{"formula": "tetragonal Ni5InTe", "sg": "P4/mmm", "xc": "TM", "electronic DOS in a window of about ±0.4 eV centered on the Fermi energy [states/eV per atom]": 0.621}
{"formula": "tetragonal Rh2ZnIn5", "sg": "P4_2/m", "xc": "r2SCAN+SOC", "electronic DOS in a window of about ±0.4 eV centered on the Fermi energy [states/eV per atom]": 0.312}
{"formula": "trigonal CaPtSn", "sg": "P31m", "case": "Ga substitutional on Sn, substitution level 1/9", "xc": "HSE06", "electronic DOS in a window of about ±0.4 eV centered on the Fermi energy [states/eV per atom]": 0.356}
{"formula": "beta-ZrSi", "sg": "Cmcm", "xc": "HISS", "electronic DOS in a window of about ±0.4 eV centered on the Fermi energy [states/eV per atom]": 0.253}